{"compound": "clean (111) surface of rhodium", "system": "B atom (in B2H5; bonded to 3 H and B, and to 2 Rh of the surface; one of 2 alike) of reacted B2H6 (split into B2H5 (on Rh) and H (on Rh)), coverage = 1.01/nm2", "method": "r2SCAN+rVV10", "remark": "other products may be lower", "smallest bonded B–H distance [Å]": 1.21, "longest B–H bond length [Å]": 1.40, "boron–boron bond length [Å]": 1.85, "shortest adsorbate–surface B–Rh distance [Å]": 2.14, "max. B-Rh bond length (adsorbate-substrate) [Å]": 2.18, "height relative to the topmost heavy atom of the surface before adsorption [Å]": 1.8}